Simulation summary

| crystal | symmetry | theory | remark | alloy formation enthalpy from the R3m parent compounds BaPdZnGa and BaPdZnSi [meV atom⁻¹] |
|---|---|---|---|---|
| Ba3GaPd3Si2Zn3 | Cm | DFT (PBEsol) | doubtful | 2.427 |
| Ba3Ga2Pd3SiZn3 | Cm | WC | doubtful: it includes the strain energy of another functional's geometry | 3.374 |